Computed values

1. ScSbSTe<sub>2</sub> in R3m: PBE+D3(BJ) (remark: doubtful) density of electronic states g(E) within roughly 0.2 eV on either side of the Fermi level 0.019 states/eV per atom
2. Ti<sub>2</sub>NbAl<sub>3</sub>(10-10) surface in P-3m1, 11.7 Å film: PBE density of electronic states g(E) within roughly 0.2 eV on either side of the Fermi level 0.833 states/eV per atom